1. Li5Ni3Sn2O10 (P-1): r²SCAN+U formation energy from the elements -1.81 eV per atom
2. SrYBr5 (P21/m): r²SCAN+rVV10 formation energy from the elements -2.21 eV per atom